Computed values

Na₄BaP₂ [R-3m, rhombohedral] by DFT (PBEsol) (remark: without LO-TO splitting) → highest-frequency Γ mode without LO–TO splitting 244 cm-1
Li₃PTeSe₃ [Cm, monoclinic] by DFT (r2SCAN) (remark: without LO-TO splitting) → highest-frequency Γ mode without LO–TO splitting 425 cm-1
YCuSe₂ [R-3m, rhombohedral] by DFT-LDA (remark: without LO-TO splitting) → highest-frequency Γ mode without LO–TO splitting 338 cm-1
RuSn₂ [I4/mcm, tetragonal], +1% biaxial strain in the (110) plane by hybrid DFT (HSE06) (remark: without LO-TO splitting) → highest-frequency Γ mode without LO–TO splitting 230 cm-1
fluorite-type PtSn₂, -1.2% biaxial strain in the (110) plane by PET-OMAD-S (machine-learned potential) (remark: without LO-TO splitting) → highest-frequency Γ mode without LO–TO splitting 148 cm-1
Nb₃SnS₇Se [P3m1, trigonal] by r²SCAN+D3(BJ) (remark: without LO-TO splitting) → highest-frequency Γ mode without LO–TO splitting 384 cm-1
Ba₂CoZnN [P4/mmm, tetragonal] by hybrid DFT (HSE06) (remark: without LO-TO splitting) → highest-frequency Γ mode without LO–TO splitting 754 cm-1
YNi₃Au₂ [P6/mmm, hexagonal] by hybrid DFT (HSE06) (remark: without LO-TO splitting) → highest-frequency Γ mode without LO–TO splitting 256 cm-1